Calculated properties

Crystal; System; Functional; Remark; Result
O-site Cl dopant in low-density a-InGaZnO4 (5.53 g/cc); O site initially coordinated by four In (2.14, 2.18, 2.25, 2.26 Å), Fermi level at the CBM, chemical potentials from ½Cl2 and ½O2; r²SCAN; "a learned potential made the glass; not checked against measurements; one site in one model; the ion has left its site, so it's more like an interstitial near a neutral vacancy; in a larger cell the conduction band may take its electrons"; ΔE_f (charge -1) 1.73 eV
adsorption system SiH2OC(CH3)(CHC(CH3)(O)) on iridium (211); -; r2SCAN+rVV10//rev-vdW-DF2; "the same calculation in rev-vdW-DF2 missed its lab check; a pose with a barely broken bond is lower; some starts fell apart, so it may be short-lived"; energy of formation from CH4(g), H2O(g), SiH4(g) and H2(g) 1.59 eV
Al(CH3)2Cl2/RuAl(100) (Al-terminated); -; RPBE//rev-vdW-DF2; the same calculation in rev-vdW-DF2 missed its lab check; ΔE_form (ref. Al(s), CH4(g), HCl(g), H2(g)) -1.95 eV
SiI2OH/t-WSi2(112) (Si-terminated); -; r2SCAN+rVV10//rev-vdW-DF2; "the same calculation in rev-vdW-DF2 missed its lab check; some starts fell apart, so it may be short-lived"; energy of formation from H2O(g), SiH4(g), HI(g) and H2(g) -3.90 eV